HSE predicts that a (100)-oriented surface of ordered In$_{0.2}$Ga$_{0.2}$Al$_{0.6}$P [Imm2, #44] (3.9 Å thin film) has a nearest-neighbor distance averaged over all atoms of 2.307 angstrom, an extent of the slab's atomic coordinates along the surface normal of 2.613 angstrom and a smallest interatomic separation of 2.278 angstrom.

HSE predicts that a (100)-oriented surface of ordered GeS$_{0.5}$Te$_{0.5}$ [P2$_1$/m, #11] (17.3 Å thin film) has a nearest-neighbor distance averaged over all atoms of 2.549 angstrom, an extent of the slab's atomic coordinates along the surface normal of 15.23 angstrom and a smallest interatomic separation of 2.348 angstrom.

r²SCAN predicts that a (101)-oriented surface of Ca$_3$Ag$_2$ [P4/mbm, #127] (11.4 Å thin film) has a nearest-neighbor distance averaged over all atoms of 3.000 angstrom, an extent of the slab's atomic coordinates along the surface normal of 10.57 angstrom and a smallest interatomic separation of 2.808 angstrom.

GGA-PBEsol predicts that a (11-20)-oriented surface of RuCo$_2$PtAl$_4$ [R-3m, #166] (6.2 Å thin film) has a nearest-neighbor distance averaged over all atoms of 2.481 angstrom, an extent of the slab's atomic coordinates along the surface normal of 4.361 angstrom and a smallest interatomic separation of 2.419 angstrom.

r²SCAN gives a (11-20)-oriented surface of CuGaTe$_2$ [P3m1, #156] (6.4 Å thin film) a nearest-neighbor distance averaged over all atoms of 2.544 angstrom, an extent of the slab's atomic coordinates along the surface normal of 4.821 angstrom and a smallest interatomic separation of 2.496 angstrom.

r²SCAN gives the (100) surface of TaNb2CrN2 [P4/nmm] (6.1 Å film) a nearest-neighbor distance averaged over all atoms of 2.055 angstrom, an extent of the slab's atomic coordinates along the surface normal of 4.843 angstrom and a smallest interatomic separation of 1.948 angstrom.

HSE gives a (010)-oriented surface of Fr$_2$Zn$_2$Te$_3$ [C2/m, #12] (8.9 Å thin film) a nearest-neighbor distance averaged over all atoms of 2.955 angstrom, an extent of the slab's atomic coordinates along the surface normal of 8.211 angstrom and a smallest interatomic separation of 2.594 angstrom.

r²SCAN gives a (10-10)-oriented surface of LaNi$_3$Si$_2$ [P6$_3$/mmc, #194] (3.4 Å thin film) a nearest-neighbor distance averaged over all atoms of 2.351 angstrom, an extent of the slab's atomic coordinates along the surface normal of 2.003 angstrom and a smallest interatomic separation of 2.236 angstrom.

r2SCAN+D3(BJ) gives a sheet of TiSn$_4$S$_9$Se [Cm, #8] (2-layer slab) a nearest-neighbor distance averaged over all atoms of 2.532 angstrom, a vertical height h between the lowest and highest atoms of 8.943 angstrom and an average spacing between neighboring layers of 5.959 angstrom.

GGA-PBEsol gives a (10-11)-oriented surface of Ag$_2$ZrCl$_6$ [R-3, #148] (10.9 Å thin film) a nearest-neighbor distance averaged over all atoms of 2.470 angstrom, an extent of the slab's atomic coordinates along the surface normal of 9.539 angstrom and a smallest interatomic separation of 2.412 angstrom.

r²SCAN predicts that a (001)-oriented surface of YNiGe$_2$ [Cmcm, #63] (8.3 Å thin film) has a nearest-neighbor distance averaged over all atoms of 2.505 angstrom, an extent of the slab's atomic coordinates along the surface normal of 6.477 angstrom and a smallest interatomic separation of 2.308 angstrom.

r²SCAN predicts that a (110)-oriented surface of CoNi$_5$Cu$_4$ [P4/mmm, #123] (5.2 Å thin film) has a nearest-neighbor distance averaged over all atoms of 2.443 angstrom, an extent of the slab's atomic coordinates along the surface normal of 3.514 angstrom and a smallest interatomic separation of 2.405 angstrom.